DFT results

Q: What does r²SCAN+rVV10 give for WAu5 intermetallic (No. 65)?
A: The DOS near EF (about ±0.2 eV) is 0.695 states/eV per atom.

Task: estimate the PBEsol result for MgHg4Se4Te (No. 119) (+3.6% biaxial strain parallel to (001), zero out-of-plane strain).
Answer: elastic strain energy 22.74 meV/atom and mean biaxial stress (tension positive) 3.181 GPa

Task: estimate the PBEsol result for tin disulfide (No. 4).
Answer: volume per atom 28.4 Å3/atom

Q: What does HSE06 give for LaNiPtGa intermetallic (No. 160) (remark: doubtful)?
A: The mean carrier speed at the Fermi energy is 5.719 10⁵ m/s.

Q: What does PBEsol give for NiSbO2 (No. 20) (uniaxial strain ∥ [100]: +1%)?
A: The calculated band gap is 0.00 eV.

Task: estimate the TASK result for magnesium mercury zinc selenide (MgHgZnSe3) (No. 8).
Answer: calculated band gap 2.01 eV

Q: What does PBEsol give for calcium yttrium tin nitride (CaY2SnN) (No. 123)?
A: The lowest zone-centre optic mode frequency (negative when imaginary) is 111.7 1/cm, the e-ph resistivity at 300 K (I ∥ ab) is 33.62 micro-ohm cm, the c-axis electron-phonon resistivity at 300 K is 36.82 micro-ohm cm, the λep is 0.288 and the electron mean free path (EMFP) at 300 K is 6.757 nm.

Q: What does r2SCAN give for zirconium palladium arsenide (Zr3Pd4As4) (No. 121)?
A: The lowest zone-centre optic mode frequency (negative when imaginary) is 89.22 1/cm.